Calculations on BaYAuSe₂S in Cmcm, orthorhombic with r2SCAN+rVV10 shifted to the HSE06 gap yield an index of refraction for a-polarized light (589 nm) of 2.94, an index of refraction for b-polarized light (589 nm) of 2.85 and a refractive index along the c axis at 589 nm of 2.91.
Calculations on C24H16Cu2FeI4N8 in P-1 with r2SCAN+rVV10 yield a mean Cu Bader volume of 14.4 Å^3, a mean Fe Bader volume of 7.8 Å^3, a mean C Bader volume of 11.2 Å^3, a mean N Bader volume of 14.9 Å^3, a mean H Bader volume of 5.8 Å^3 and a mean I Bader volume of 39.7 Å^3.
With r²SCAN, we obtain for La₅Pd₅Au₂ in C2/m, monoclinic a λ at the reflectance dip of 470 nm and a minimum reflectance of the dip of 40 %.
Calculations on In₂SeS₂ in P-3m1, trigonal with r2SCAN+rVV10 yield a B/G of 1.84, a longitudinal elastic wave velocity (vl) of 3.64 km s⁻¹, a shear wave velocity of 2.04 km s⁻¹, an average acoustic velocity of 2.28 km s⁻¹, a Debye temperature of 236 K and a minimum lattice thermal conductivity κ_min of 0.52 W/(m·K).
With r2SCAN+rVV10, we obtain for C₁₂H₁₆Br₂CuN₂O₃ in P-1, triclinic a dNN(H–O) of 0.98 Å, a dNN(H–C) of 1.08 Å, a dNN(N–C) of 1.34 Å, a dNN(N–Cu) of 1.97 Å, a dNN(H–Br) of 2.17 Å and a dNN(Cu–Br) of 2.43 Å.
With r2SCAN+rVV10, we obtain for Rb2Ag2BaI6 in C2/m an atomic volume of 46 Å³ per atom.
With r²SCAN, we obtain for BiIn2WO8 in Cmmm an Im ε_inter at ħω = 0.5 eV of 0.00, an Im ε_inter at ħω = 0.75 eV of 0.00, an Im ε_inter at ħω = 1 eV of 0.00, an Im ε_inter at ħω = 1.25 eV of 0.01, an Im ε_inter at ħω = 1.5 eV of 0.23 and an Im ε_inter at ħω = 2 eV of 1.4.
Calculations on Na₄CrO₄ in P-1, triclinic with r2SCAN+U yield a C24 of 9.5 GPa, a C25 of -0.5 GPa, a C26 of 2.8 GPa, a C34 of 6.5 GPa, a C35 of -7.3 GPa and a C36 of 1.2 GPa.
Calculations on BaTeF₆ in Fdd2, orthorhombic with r²SCAN yield a number of 2p electrons per fluorine atom in filled states of 5.7 and a centroid of the occupied F 2p PDOS (E_VBM = 0) of -2.56 eV.
Calculations on KSrPuO₄ in Cm, monoclinic with r²SCAN yield an energy above hull (E_hull) of 40 meV per atom, an E_coh of 5.31 eV atom⁻¹, a D_calc of 6.06 g/cm^3 and a heat of formation with spin-orbit effects included of -2.895 eV atom⁻¹.
With r²SCAN, we obtain for K₂RhCl₂F₄ in I4/mmm, tetragonal an electron eff. mass (ab plane) of 14 m_e.
With r2SCAN+rVV10, we obtain for AgC2S2O6F6 in P-1 a bulk elastic modulus of 17 GPa.
Calculations on MgIrPdAl in F-43m, cubic with r²SCAN yield a CIELAB lightness L* of 80, a CIELAB a* of 1, a b* value of 9 and a chroma (C*ab) of 9.
With r2SCAN+rVV10, we obtain for Cs₃AcBi₂O₆ in P-3m1, trigonal a conduction-band effective mass of 1.40 m_e.
Calculations on Rb₂Pa(IO₃)₆ in R-3, rhombohedral with r²SCAN yield a density-of-states mass of conduction electrons of 1.1 m_e, a CB effective density of states at 300 K of 2.9e+19 cm⁻³, an energy of the next same-spin conduction band above the lowest conduction band of 0.25 eV, a ΔE from CBM to opposite-spin CBM of 0.01 eV, an effective hole mass for density of states calculations of 15 m_e and an effective density of states at the valence band edge at 300 K of 1.5e+21 cm⁻³.
Calculations on VW5Ir6 in Immm with r²SCAN yield an optical dielectric constant (real part, 633 nm) of 6.4 and an imaginary part of the relative permittivity at 633 nm of 28.